compound	space group	case	theory	remark	surface energy γ relative to the bulk crystal and gas-phase H2 [J m-2]
Ge3Si	P3m1, trigonal	(11-20) surface, 4.0 Å film, hydrogen-capped	DFT (PBE)	-	0.273
4H-germanium	P63/mmc, hexagonal	(0001) surface, 6.6 Å film, hydrogen-capped	PBEsol+D3(BJ)+SOC	doubtful: it includes the strain energy of another functional's geometry	0.454
α-Sn	Fd-3m	(110) surface, 9.4 Å film, hydrogen-capped	PET-OMat-S (machine-learned potential)	-	0.410
zinc-blende SiGe	-	(110) surface, 9.9 Å film, hydrogen-capped	DFT-LDA	doubtful: it includes the strain energy of another functional's geometry	0.074
Sn2SiGe3	Imm2, orthorhombic	(100) surface, 8.3 Å film, hydrogen-capped	DFT (PBE)	doubtful: it includes the strain energy of another functional's geometry	0.319
C (carbon)	R-3, rhombohedral	(10-11) surface, 13.4 Å film, hydrogen-capped	DFT (PBE)	doubtful: it includes the strain energy of another functional's geometry	-1.609
3C-silicon carbide	-	(110) surface, 6.2 Å film, hydrogen-capped	PET-MAD-S 1.6+D3(BJ) (machine-learned potential)	-	0.264
SnSi5	Imm2	(010) surface, 11.9 Å film, hydrogen-capped	r2SCAN+rVV10	doubtful: it includes the strain energy of another functional's geometry	0.260
SnSi2Ge3	Cm	(010) surface, 4.0 Å film, hydrogen-capped	DFT (PBEsol)	-	0.288
GeSi3	R3m, rhombohedral	(11-20) surface, 5.8 Å film, hydrogen-capped	PET-MAD-S 1.6 (machine-learned potential)	-	0.278
SnGe	Pmma	(001) surface, 18.5 Å film, hydrogen-capped	DFT (PBE)	doubtful: it includes the strain energy of another functional's geometry	0.811
SiSn	Amm2, orthorhombic	(010) surface, 8.4 Å film, hydrogen-capped	DFT (PBEsol)	-	0.365
diamond cubic silicon	-	(001) surface, 10.9 Å film, hydrogen-capped	r2SCAN meta-GGA	doubtful: it includes the strain energy of another functional's geometry	0.523
SnSiGe2	R3m, rhombohedral	(11-20) surface, 6.3 Å film, hydrogen-capped	DFT (PBE)	-	0.246
Sn2GeSi	R3m	(11-20) surface, 8.5 Å film, hydrogen-capped	r2SCAN meta-GGA	doubtful: it includes the strain energy of another functional's geometry	0.113
Ge3Sn	C2/m	(110) surface, 8.0 Å film, hydrogen-capped	r2SCAN meta-GGA	doubtful: it includes the strain energy of another functional's geometry	0.402
SnSi2	I41/amd, tetragonal	(101) surface, 4.0 Å film, hydrogen-capped	DFT (PBE)	doubtful: it includes the strain energy of another functional's geometry	0.192
Ge5Si	I-4m2, tetragonal	(100) surface, 8.1 Å film, hydrogen-capped	DFT (PBE)	-	0.314